Computed values

r²SCAN predicts that ZrSnO3 (R-3) has a formation energy of -2.67 eV per atom.

PBEsol predicts that PaTcGe (Pnma) has a logarithmic mean energy of the phonons that couple of 11.2 meV, a London penetration depth without defects of 124 nm, a coherence length without defects of 743 nm and a product of λ and the phonons' mean square energy of 86 meV².